formula & case & functional & remark & result \\
\hline
a-HfO₂/a-SiO₂ stack & O atom (bonded to 1 Si at 1.61 Å and 2 Hf at 2.16 to 2.22 Å; 3.9 Å from the defect's centre; 1.0 Å into the amorphous HfO2 from the interface) at an O vacancy with added H (charge -1; 1.5 Å into the amorphous HfO2 from the interface) in a stack & HSE06 ΔSCF & atoms' shifts narrowly missed their lab check; one small model of the interface & O 1s BE shift (reference: mean peak position inside the amorphous HfO₂, defect absent) 0.65 eV \\
amorphous-Al₂O₃/β-Ga₂O₃(2̄01) stack & O atom (bonded to 3 Al at 1.78 to 1.93 Å; 2.3 Å from the defect's centre; 4.6 Å into the amorphous Al2O3 from the other interface) at an O vacancy (charge 0; 5.4 Å into the amorphous Al2O3 from the interface) in a stack & PBEsol ΔSCF on HSE06 geometries & atoms' shifts narrowly missed their lab check; one small model of the interface; the glass has partly ordered & O 1s core-level shift (CLS) referenced to the same atom in the defect-free cell -0.49 eV; initial-state O 1s binding energy shift relative to the same atom in the defect-free structure -0.42 eV; final-state (screening) contribution to the O 1s binding energy shift relative to the same atom in the defect-free structure -0.07 eV \\
amorphous oxide of Ga and Zn in the atomic ratio 1:2 & O atom (neighbours Zn at 1.93 Å (which has 4 O), Zn at 1.94 Å (4 O), Zn at 1.96 Å (4 O), Zn at 2.05 Å (5 O); 2.56 Å from the defect) at an O vacancy (charge 0; the missing O was bonded to 1 Ga and 3 Zn; nearest metals Ga at 1.4 Å, Zn at 1.6 Å, Zn at 2.2 Å, Zn at 2.3 Å and Zn at 3.2 Å) & r2SCAN ΔSCF & not checked against measurements; a learned potential made the glass & ΔE_B(O 1s) with respect to the pristine-film O average -0.31 eV \\
SiO₂/4H-SiC(112̄0) interface & O atom (bonded to 3 Si at 1.71 to 1.90 Å; 2.3 Å from the defect's centre; 0.5 Å into the 4H-SiC from the interface) at a Si vacancy (charge +2; 2.2 Å into the 4H-SiC from the interface) in a stack & HSE06 ΔSCF & atoms' shifts narrowly missed their lab check; one small model of the interface; includes a wider rearrangement of the stack; atoms move off their sites & O 1s core-level shift (CLS) referenced to the same atom in the defect-free cell 2.42 eV \\
amorphous oxide of In and Zn in the atomic ratio 5:1 & O atom (neighbours Zn at 1.90 Å (which has 4 O), In at 2.05 Å (5 O), In at 2.21 Å (4 O), In at 2.38 Å (6 O); 2.36 Å from the defect) at an O vacancy (charge 0; the missing O was bonded to 3 In; nearest metals In at 1.8 Å, In at 1.9 Å, In at 2.4 Å, Zn at 3.0 Å and In at 3.8 Å) & LAK ΔSCF on r2SCAN geometries & not checked against measurements; a learned potential made the glass & ΔE_B(O 1s) with respect to the pristine-film O average 0.40 eV \\
GaN(0001)–Al₂O₃ interface structure & O atom (bonded to 3 Al at 1.79 to 1.85 Å; 2.6 Å from the defect's centre; 1.1 Å into the amorphous Al2O3 from the interface at the N face (000-1) of GaN) at an N vacancy (charge +1; 0.9 Å into the GaN from the interface at the N face (000-1) of GaN) in a stack & PBEsol ΔSCF on HSE06 geometries & atoms' shifts narrowly missed their lab check; one small model of the interface; the glass has partly ordered & O 1s BE shift (reference: mean peak position inside the amorphous Al₂O₃, defect absent) 0.97 eV; initial-state (IS) core-level shift ΔE_IS of O 1s, with the mean binding energy inside the defect-free amorphous Al₂O₃ taken as zero 1.29 eV; total minus initial-state O 1s BE shift, both measured from the mean line inside the amorphous Al₂O₃ with the defect absent -0.32 eV \\
SiO₂/Si(001) & O atom (bonded to 2 Si at 1.60 to 1.66 Å with an angle of 136°; 3.3 Å from the defect's centre; 0.6 Å into the Si from the interface) at a Si dangling bond (backed by three Si, a model of the Pb1 centre) with P in place of the Si (charge 0; 0.6 Å into the Si from the interface) in a stack & PBEsol ΔSCF on HSE06 geometries & atoms' shifts narrowly missed their lab check; one small model of the interface & O 1s core-level shift (CLS) referenced to the same atom in the defect-free cell 0.06 eV; initial-state O 1s binding energy shift relative to the same atom in the defect-free structure 0.04 eV; final-state (screening) contribution to the O 1s binding energy shift relative to the same atom in the defect-free structure 0.02 eV \\
amorphous oxide of In and Ga in the atomic ratio 1:5 & O atom (neighbours Ga at 1.88 Å (which has 3 O), Ga at 1.91 Å (5 O), In at 2.03 Å (6 O); 3.67 Å from the defect) at an O vacancy holding one H (charge -1; as H on metal; the missing O was bonded to 3 Ga; nearest metals Ga at 1.4 Å, Ga at 1.9 Å, Ga at 2.0 Å, Ga at 3.2 Å and Ga at 3.5 Å) & LAK ΔSCF on r2SCAN geometries & not checked against measurements; a learned potential made the glass; metals trap two of the electrons, and in HSE06 such forms are almost never as stable as charge +1; without the cell's charged background, about 0.2 eV higher per unit of positive charge & ΔE_B(O 1s) with respect to the pristine-film O average -0.52 eV \\
hydroxylated monoclinic HfO2(-111), with 2.3 terminal OH and 2.3 bridging OH per nm² & O atom (in COS; bonded to C, and to Hf of the surface; accepting an H bond from O) of reacted COS (turned into CHO2S (with OH from the slab, on Hf)), coverage 0.76 per nm² & HSE06 ΔSCF on r2SCAN+rVV10 geometries & not checked against measurements; other products may be lower & O 1s XPS chemical shift referenced to the O atom bonded to C in the free COS molecule -2.88 eV \\
β-gallium sesquioxide & Ga interstitial complexed with a substitutional Mg impurity at the Ga site, charge 0, on the Ga site with 6 O at 1.94 to 2.08 Å, atom: O with 3 Ga at 1.91 to 1.93 Å and 1 Mg at 2.23 Å, 2.2 Å from the defect & r2SCAN ΔSCF & such values missed their lab check & O 1s BE shift referenced to the same crystallographic site in the pristine host -0.85 eV; O 1s binding energy minus its site-averaged value in the defect-free lattice -0.74 eV; initial-state term of ΔE_B(O 1s) (defective minus perfect crystal, same site) -0.73 eV; final-state contribution to the O 1s core-level shift relative to the same site in the perfect crystal -0.12 eV \\
amorphous InGaZnO_x (In/Ga/Zn molar ratio 3/2/1) & O atom (of those within 4 Å) whose 1s level changes most at an O vacancy (charge +2) & LAK ΔSCF on r2SCAN geometries & not checked against measurements; a learned potential made the glass; without the cell's charged background, about 0.2 eV higher per unit of positive charge; some sites aren't minima in HSE06; some sites include a lasting rearrangement of the glass & O 1s core-level shift (CLS) from the mean O 1s binding energy of the defect-free film, averaged over the 4 sites with 3 In and 1 Ga nearest neighbours 0.38 eV; mean O 1s core-level binding-energy shift over the 3 sites bonded to 4 In (relative to the O mean in the defect-free film) 0.10 eV; O 1s core-level shift (CLS) from the mean O 1s binding energy of the defect-free film, averaged over the 3 sites with 1 In and 2 Ga nearest neighbours 0.78 eV; ΔE_B(O 1s) relative to the O average in the defect-free film (mean of the 5 sites coordinated to 1 In, 1 Ga and 1 Zn) 0.30 eV; ΔE_B(O 1s) relative to the O average in the defect-free film (mean of the 3 sites coordinated to 1 In, 1 Ga and 2 Zn) 0.60 eV \\
clean Pd(111) & O atom (in C5MoO5; bonded to C and Mo) of reacted Mo(CO)6 (split into C5MoO5 (on Pd) and CO (on Pd)), coverage 0.95 per nm² & r2SCAN ΔSCF on r2SCAN+rVV10 geometries & not checked against measurements; other products may be lower & O 1s XPS chemical shift (work function of the adsorbate-free surface added) from O bound to C in gas-phase molybdenum hexacarbonyl -3.40 eV; initial-state part of the O 1s shift (relative to O bonded to C in gaseous hexacarbonylmolybdenum, after adding the adsorbate-free surface's work function) -0.61 eV; final-state (screening) part of the O 1s shift (relative to O bonded to C in gaseous hexacarbonylmolybdenum, after adding the adsorbate-free surface's work function) -2.79 eV \\
amorphous In-Ga-Zn oxide (In:Ga:Zn = 3:1:1) & O atom (of a hydroxyl; neighbours In at 2.20 Å (which has 5 O), In at 2.22 Å (5 O), In at 2.40 Å (6 O); H at 1.003 Å; 1.0 Å from the defect) at interstitial H (charge +1; as a hydroxyl; nearest metals In at 2.6 Å, Ga at 2.7 Å, In at 2.7 Å, In at 2.8 Å and In at 2.8 Å) & r2SCAN ΔSCF & a learned potential made the glass; without the cell's charged background, about 0.2 eV higher per unit of positive charge & ΔE_B(O 1s) with respect to the pristine-film O average 1.00 eV \\
cubic diamond (carbon) & O at a substitutional site complexed with Ge at a substitutional site, charge +2, atom: O with 3 C at 1.63 to 1.64 Å and 1 Ge at 1.82 Å, part of the defect & HSE06 ΔSCF on r2SCAN geometries & such values missed their lab check; one k-point can split like atoms by about 0.3 eV & ΔE_B(O 1s) relative to O_i (q = 0) 4.67 eV \\
amorphous oxide of In and Zn in the atomic ratio 1:3 & O atom (of a hydroxyl; neighbours Zn at 1.97 Å (which has 4 O), Zn at 2.07 Å (4 O), In at 2.27 Å (5 O); H at 0.969 Å; 0.97 Å from the defect) at interstitial H (charge +1; as a hydroxyl; nearest metals Zn at 2.4 Å, Zn at 2.5 Å, Zn at 2.7 Å, In at 2.8 Å and Zn at 3.0 Å) & r2SCAN ΔSCF & a learned potential made the glass; without the cell's charged background, about 0.2 eV higher per unit of positive charge & ΔE_B(O 1s) with respect to the pristine-film O average 2.58 eV \\
amorphous HfO2 on monolayer MoS2 & O atom (bonded to 3 Hf at 2.01 to 2.15 Å; 2.4 Å from the defect's centre; 6.5 Å into the amorphous HfO2 from the other interface) at an O vacancy (charge +2; 5.1 Å into the amorphous HfO2 from the interface) in a stack & HSE06 ΔSCF on HSE06+D3(BJ) geometries & atoms' shifts narrowly missed their lab check; one small model of the interface; includes a wider rearrangement of the stack & O 1s core-level shift (CLS) referenced to the same atom in the defect-free cell 0.84 eV \\